First-principles data

TaMo (100) (Cmmm), 8.1 Å film | EAM (force field) | surface energy per unit area: 2.49 J m-2
L12 Fe3Pd (111), 8.6 Å film | revPBE (remark: doubtful: it includes the strain energy of another functional's geometry) | surface energy per unit area: 1.68 J m-2
Zr2Si (101) (I4/mcm), 10.3 Å film | vdW-DF-cx (remark: doubtful: it includes the strain energy of another functional's geometry) | surface energy per unit area: 2.39 J m-2
B1 RbF (001), 17.2 Å film | SevenNet-0 (machine-learned potential) | surface energy per unit area: 0.15 J m-2